{"compound": "dried amorphous SiO2 surface exposing strained Si sites (free OH density 1.4 nm⁻²)", "system": "reaction GeH4 → GeH3* + H* (with the H going to the surface's O, opening one of the surface's Si-O bonds), 1.45 nm² cell, gas at 10 Pa", "method": "transition-state theory on ωB97M-V//r2SCAN+rVV10", "remark": "r2SCAN+rVV10 missed its lab check on sticking probabilities; one patch of a glass that a learned potential made; the slab has a lower form", "Arrhenius activation energy at 250 °C, relative to the adsorbed state [eV]": 1.50, "log10 of the first-order rate constant for reaction of the adsorbed species, in s⁻¹, at 250 °C": -2.5, "log10 k_r (reverse reaction, k_r in s⁻¹) at 250 °C": -7.8, "log10 γ (γ = reaction probability per collision) at 250 °C": -14.2}
{"compound": "amorphous Si3N4 surface with 4.3 NH2 nm⁻² and 4.3 NH nm⁻²", "system": "reaction Ru(dmbd)(CO)3 → RuC9H10O3(NH2)* (in which the surface's Si-N bond parts, with what it took from the surface in brackets; Ru(dmbd)(CO)3 = tricarbonyl(2,3-dimethylbutadiene)ruthenium) at a full inhibitor layer of acetic acid (bound by AcOH + NH2* → C2H3O2* + NH3; 4.3 per nm²), less one molecule per cell,, 1.16 nm² cell, gas at 10 Pa", "method": "transition-state theory on HSE06-D3(BJ)//r2SCAN+rVV10", "remark": "not checked against measurements; an unconfirmed saddle; its edge-sharing tetrahedra may be unusually reactive; one patch of a glass that a learned potential made; the slab has a lower form; with estimated vibrations", "Arrhenius activation energy at 250 °C, relative to the adsorbed state [eV]": 1.67, "log10 of the first-order rate constant for reaction of the adsorbed species, in s⁻¹, at 250 °C": -4.7, "log10 k_r (reverse reaction, k_r in s⁻¹) at 250 °C": -1.7, "log10 γ (γ = reaction probability per collision) at 250 °C": -16.3}